| formula | system | theory | remark | donor ionization energy (+/0) [eV] | E_CBM - E(0/-) [eV] | E(+/0) - E_VBM [eV] | acceptor ionization energy (0/-) [eV] |
|---|---|---|---|---|---|---|---|
| N occupying the oxygen site in underdense a-InGaZnO₄ (ρ = 5.24 g cm⁻³) | at an O site originally bonded to Ga at 1.86 Å, Ga at 1.88 Å, Zn at 2.04 Å | r²SCAN | a learned potential made the glass; not checked against measurements, and a related check on crystals missed; a single hole may be bound too weakly; one site in one model | 1.19 | 0.34 | 0.37 | 1.22 |